crystal	space group	method	G_Hill [GPa]	aggregate Young's modulus Y (VRH) [GPa]	elastic stiffness constant C11 [GPa]	elastic stiffness constant C12 [GPa]	elastic stiffness constant C13 [GPa]	elastic stiffness constant C33 [GPa]
DyCu3B2	P6/mmm	PET-OMat-S (machine-learned potential)	67.77	175.4	233.5	72.07	114.0	211.6